First-principles data

crystal & space group & system & functional & remark & result & experiment \\
\hline
tetrachlorostannane & C2/c, #15 & at 3 GPa & rVV10 & - & atomic volume 25.0 Å³/atom & - \\
Sn$_2$Hf & Cmcm, #63 & - & TM & - & atomic volume 21.9 Å³/atom & - \\
K$_2$Cs$_2$OAt$_2$ & I4/mmm, #139 & - & DFT (PBEsol) & - & computed energy gap 1.19 eV & - \\
Mo$_2$HfWS$_8$ & P$\bar{6}$m2, #187 & - & PBEsol+DMFT & - & long-time d-shell moment in the paramagnet (maximum over sites) 0.052 Bohr magnetons; largest instantaneous d-shell magnetic moment 1.738 Bohr magnetons; quasiparticle mass enhancement 1/Z 1.008 & - \\
fluorite-type In$_2$Au & - & +0.5% biaxial strain in the (110) plane & AM05 & - & DOS within ~0.2 eV of E$_F$ 0.348 states/eV per atom; Fermi velocity averaged over the Fermi surface 11.49 10⁵ m/s & - \\
Ge$_5$Si$_3$C$_6$ & Cm, #8 & - & DFT (r2SCAN) & - & atomic volume 12.8 Å³/atom & - \\
monoclinic gallium sesquioxide & - & +2% uniaxial strain along [010], other dimensions held & GW (G0W0@r²SCAN) & - & computed energy gap 4.33 eV & unstrained Ga2O3 (C2/m): band gap 4.8 eV (approximate) \\
Ni$_4$LaGe & Cmmm, #65 & - & LAK & - & DOS within ~0.2 eV of E$_F$ 0.632 states/eV per atom & - \\
MoTa$_5$ & P4/mmm, #123 & - & BLYP & - & atomic volume 18.4 Å³/atom & - \\
AlBaSiN$_3$ & P2$_1$, #4 & - & hybrid DFT (HSE06) & without LO-TO splitting & maximum zone-center phonon frequency (no LO-TO splitting) 952 cm^-1 & - \\
PH2F3 & Cmcm & - & optB88-vdW & - & atomic volume 10.9 Å³/atom & - \\
Sn$_6$S$_3$Te$_2$Se & Cm, #8 & - & DFT (r2SCAN) & - & atomic volume 28.5 Å³/atom & - \\